Formula	Symmetry	Theory	Vibrational free energy at 50 K [meV per atom]	Vibrational free energy at 100 K [meV per atom]	Vibrational free energy at 200 K [meV per atom]	Vibrational free energy at 298 K [meV per atom]	Vibrational free energy at 600 K [meV per atom]	Vibrational free energy at 1000 K [meV per atom]
HgSe₂Zn	#31	r2SCAN+rVV10	21	13	-16	-56	-223	-505